First-principles data

r2SCAN with semicore states predicts that an In atom (bonded to 6 O at 2.07 to 2.31 Å) in amorphous mixed oxide of indium, gallium and zinc in the atomic proportions 5:1:3 (defect-free, quenched sample 1) (remark: such values missed their lab check, which had only other elements; a learned potential made the glass) has an indium-115 quadrupolar coupling C_Q of 237 MHz. r2SCAN predicts that an In atom (bonded to 5 O; 2.66 Å from the defect) at interstitial H (charge -1; as a hydroxyl; nearest metals In at 2.5 Å, In at 2.7 Å, Zn at 2.7 Å, In at 2.8 Å and Ga at 3.0 Å) in amorphous mixed oxide of indium, gallium and zinc in the atomic proportions 2:1:1 (remark: such values missed their lab check, which had only other elements; a learned potential made the glass; metals trap two of the electrons, and in HSE06 such forms are almost never as stable as charge +1; includes a lasting rearrangement of the glass; the sign means little, as η is near 1) has an indium-115 quadrupolar coupling C_Q of 188 MHz and an electric field gradient asymmetry parameter of 0.91. LAK on r2SCAN geometries predicts that an In atom (bonded to 6 O; 3.53 Å from the defect) at an O vacancy holding one H (charge -1; as H on metal; the missing O was bonded to 1 In, 1 Ga and 1 Zn; nearest metals In at 1.8 Å, Zn at 1.9 Å, Ga at 2.1 Å, In at 2.7 Å and In at 3.5 Å) in amorphous InGaZnO4 (remark: such values missed their lab check, which had only other elements; a learned potential made the glass; it may ionize in a larger cell; metals trap two of the electrons, and in HSE06 such forms are almost never as stable as charge +1) has an indium-115 quadrupolar coupling C_Q of 108 MHz. LAK on r2SCAN geometries gives an In atom (bonded to 6 O; 2.62 Å from the defect) at interstitial H (charge -1; as a hydroxyl; nearest metals Zn at 2.5 Å, In at 2.6 Å, Zn at 2.6 Å, Zn at 2.9 Å and Zn at 3.0 Å) in amorphous mixed oxide of indium, gallium and zinc in the atomic proportions 1:1:2 (remark: such values missed their lab check, which had only other elements; a learned potential made the glass; it may ionize in a larger cell; metals trap two of the electrons, and in HSE06 such forms are almost never as stable as charge +1; includes a lasting rearrangement of the glass) an indium-115 quadrupolar coupling C_Q of -61 MHz. r2SCAN predicts that an In atom (bonded to 5 O at 2.05 to 2.29 Å) in amorphous In-Ga-Zn oxide (In:Ga:Zn = 3:1:1) (defect-free, quenched sample 4) (remark: such values missed their lab check, which had only other elements; a learned potential made the glass) has an indium-115 quadrupolar coupling C_Q of 242 MHz and an electric field gradient asymmetry parameter of 0.84. HSE06 on r2SCAN geometries gives an In atom (with a share of the trapped electrons; neighbours O at 2.10, 2.15, 2.21 and 2.53 Å; nearest metal In at 2.83 Å; 4.74 Å from the defect) at interstitial H (charge -1; as a hydroxyl; nearest metals Ga at 2.4 Å, In at 2.6 Å, In at 2.7 Å, In at 3.2 Å and In at 3.2 Å) in amorphous mixed oxide of indium, gallium and zinc in the atomic proportions 2:2:1 (remark: such values missed their lab check, which had only other elements; a learned potential made the glass; metals trap two of the electrons, and in HSE06 such forms are almost never as stable as charge +1; includes a lasting rearrangement of the glass) an indium-115 quadrupolar coupling C_Q of -310 MHz and an electric field gradient asymmetry parameter of 0.11. r2SCAN with semicore states gives an In atom (bonded to 5 O at 2.07 to 2.34 Å) in amorphous In-Ga oxide (In:Ga = 3:1) (defect-free, quenched sample 3) (remark: such values missed their lab check, which had only other elements; a learned potential made the glass) an indium-115 quadrupolar coupling C_Q of -268 MHz. LAK on r2SCAN geometries gives an In atom (bonded to 6 O; 3.66 Å from the defect) at an O vacancy (charge +2; the missing O was bonded to 2 In, 1 Ga and 1 Zn; nearest metals Zn at 1.9 Å, In at 2.3 Å, In at 2.5 Å, Ga at 2.5 Å and Ga at 3.6 Å) in amorphous In-Ga-Zn oxide (In:Ga:Zn = 10:1:1) (remark: such values missed their lab check, which had only other elements; a learned potential made the glass) an indium-115 quadrupolar coupling C_Q of -183 MHz. LAK on r2SCAN geometries predicts that an In atom (bonded to 5 O; to 6 O without the defect; 2.34 Å from the defect) at an O vacancy (charge +2; the missing O was bonded to 3 In; nearest metals In at 2.3 Å, In at 2.5 Å, In at 3.0 Å, In at 3.2 Å and In at 3.3 Å) in amorphous mixed oxide of indium, gallium and zinc in the atomic proportions 5:1:6 (remark: such values missed their lab check, which had only other elements; a learned potential made the glass; includes a lasting rearrangement of the glass; the sign means little, as η is near 1) has an indium-115 quadrupolar coupling C_Q of -264 MHz. r2SCAN predicts that an In atom (bonded to 5 O; 3.20 Å from the defect) at interstitial H (charge +1; as a hydroxyl; nearest metals In at 2.6 Å, In at 2.6 Å, In at 2.9 Å, In at 3.0 Å and In at 3.2 Å) in am-In₂O₃ (remark: such values missed their lab check, which had only other elements; a learned potential made the glass) has an indium-115 quadrupolar coupling C_Q of 226 MHz and an electric field gradient asymmetry parameter of 0.46. LAK on r2SCAN geometries gives an In atom (bonded to 5 O; 3.14 Å from the defect) at an O vacancy holding one H (charge +1; as H on metal; the missing O was bonded to 2 In and 1 Ga; nearest metals In at 1.9 Å, In at 2.1 Å, Ga at 2.6 Å, Ga at 3.1 Å and Ga at 3.3 Å) in non-crystalline In-Ga oxide of metal composition In:Ga = 2:1 (remark: such values missed their lab check, which had only other elements; a learned potential made the glass) an indium-115 quadrupolar coupling C_Q of 309 MHz. HSE06 on r2SCAN geometries gives an In atom (bonded to 6 O; 3.66 Å from the defect) at interstitial H (charge -1; as H on metal; nearest metals Zn at 1.6 Å, Ga at 1.9 Å, Zn at 2.3 Å, Ga at 2.8 Å and Ga at 3.0 Å) in amorphous mixed oxide of indium, gallium and zinc in the atomic proportions 2:3:1 (remark: such values missed their lab check, which had only other elements; a learned potential made the glass; usually not the lowest form at this charge; the sign means little, as η is near 1) an indium-115 quadrupolar coupling C_Q of 236 MHz. LAK on r2SCAN geometries gives an In atom (bonded to 6 O; 2.21 Å from the defect) at an O vacancy (charge +2; the missing O was bonded to 4 In; nearest metals In at 2.1 Å, In at 2.2 Å, In at 2.3 Å, In at 2.3 Å and In at 3.4 Å) in non-crystalline In-Zn oxide of metal composition In:Zn = 5:1 (remark: such values missed their lab check, which had only other elements; a learned potential made the glass; includes a lasting rearrangement of the glass) an indium-115 quadrupolar coupling C_Q of 173 MHz. LAK on r2SCAN geometries predicts that an In atom (bonded to 5 O; 3.26 Å from the defect) at interstitial H (charge -1; as H on metal; nearest metals Zn at 1.7 Å, Zn at 1.7 Å, Zn at 2.5 Å, Zn at 2.7 Å and Zn at 2.8 Å) in non-crystalline In-Zn oxide of metal composition In:Zn = 1:3 (remark: such values missed their lab check, which had only other elements; a learned potential made the glass; usually not the lowest form at this charge) has an indium-115 quadrupolar coupling C_Q of -261 MHz. LAK on r2SCAN geometries predicts that an In atom (bonded to 6 O; 2.92 Å from the defect) at interstitial H (charge -1; as H on metal; nearest metals Zn at 1.6 Å, In at 2.1 Å, In at 2.9 Å, In at 3.0 Å and In at 3.1 Å) in amorphous In-Ga-Zn oxide (In:Ga:Zn = 4:2:3) (remark: such values missed their lab check, which had only other elements; a learned potential made the glass; usually not the lowest form at this charge) has an indium-115 quadrupolar coupling C_Q of -123 MHz. HSE06 on r2SCAN geometries gives an In atom (bonded to 6 O; 3.78 Å from the defect) at interstitial H (charge -1; as H on metal; nearest metals In at 2.0 Å, In at 2.0 Å, Zn at 2.8 Å, In at 2.9 Å and In at 3.8 Å) in non-crystalline In-Zn oxide of metal composition In:Zn = 1:1 (remark: such values missed their lab check, which had only other elements; a learned potential made the glass; usually not the lowest form at this charge; the sign means little, as η is near 1) an indium-115 quadrupolar coupling C_Q of 261 MHz.